DFT results

Formula	Symmetry	experiment	Method	Result
Aurivillius-phase Bi2W2O9	Pbcn	Bi2W2O9 (aurivillius-like): band gap = 3.0 eV	hybrid DFT (HSE06)	calculated direct band gap 3.64 eV; calculated E_g^SOC 3.50 eV; calculated min. direct gap (incl. SOC) 3.57 eV
YAgTe2	R-3m	-	r2SCAN+rVV10	calculated direct band gap 1.57 eV; calculated E_g^SOC 0.94 eV
SiF4	I-43m	-	r2SCAN+rVV10	calculated direct band gap 9.59 eV
Ca4Al6WO16	I-43m	-	DFT (r2SCAN)	calculated direct band gap 4.50 eV; calculated E_g^SOC 4.50 eV
iron oxyfluoride	P41212	-	r2SCAN+U	calculated direct band gap 2.59 eV
CsKReF6	P-31c	-	hybrid DFT (HSE06)	calculated direct band gap 4.86 eV
C13H8AuN3S2	C2	-	hybrid DFT (HSE06)	calculated direct band gap 3.12 eV; calculated E_g^SOC 3.11 eV; calculated min. direct gap (incl. SOC) 3.14 eV
Cm6WO12	R-3	-	hybrid DFT (HSE06)	calculated direct band gap 3.45 eV; calculated E_g^SOC 2.87 eV
Ba2SrRe2O9	R-3m	-	hybrid DFT (HSE06)	calculated direct band gap 0.74 eV
Rb2Na2CmO4	C2/m	-	hybrid DFT (HSE06)	calculated direct band gap 1.66 eV; calculated E_g^SOC 1.67 eV
SrSbS2F	P4/nmm	-	hybrid DFT (HSE06)	calculated direct band gap 0.47 eV; calculated E_g^SOC 0.37 eV; calculated min. direct gap (incl. SOC) 0.37 eV
YbFeON	Pca21	-	hybrid DFT (HSE06)	calculated direct band gap 0.16 eV
Fr2AgBi	Cmcm	-	r2SCAN+rVV10	calculated direct band gap 0.79 eV; calculated E_g^SOC 0.61 eV; calculated min. direct gap (incl. SOC) 0.82 eV
Mn3In4Cl10	I4/mmm	-	hybrid DFT (HSE06)	calculated direct band gap 4.01 eV
C4H3N5	P21/c	-	hybrid DFT (HSE06)	calculated direct band gap 4.47 eV; calculated E_g^SOC 4.46 eV
Ba5Sb2O10	Cmc21	-	hybrid DFT (HSE06)	calculated direct band gap 4.44 eV; calculated E_g^SOC 4.35 eV; calculated min. direct gap (incl. SOC) 4.44 eV